Simulation summary

Compound; Symmetry; Case; Method; Ionization potential [eV]
In₃Al₂P₅; R3m, #160; (11-20) slab, film thickness 8.2 Å; PBEsol; 5.49